First-principles data

Cu self-diffusion along the Σ19 (331)[1-10] symmetric tilt grain boundary in fcc Cu was studied in r2SCAN (remark: this method missed its lab check), where its vacancy migration barrier along [1-10] (Cu vacancy) equals 0.27 eV, its vacancy migration barrier along [11-6] (Cu vacancy) equals 0.34 eV, its diffusion barrier of the Cu self-interstitial along [1-10] equals 0.37 eV and its diffusion barrier of the Cu self-interstitial along [11-6] equals 0.51 eV.